Calculated properties

Rb₂SrPbSb₂ (No. 72), 121Sb Mössbauer spectrum / r2SCAN+rVV10 / Sb isomer shift δ (vs. InSb) 0.20 mm/s / Sb quadrupole coupling constant 8.14 mm/s / Sb-site Vzz 18.6 ×10²¹ V/m² / Sb-site field-gradient asymmetry parameter 0.99
K₄Na₃AgCl₈ (No. 166) / r2SCAN+rVV10 / mean atomic volume 25.4 Å³ per atom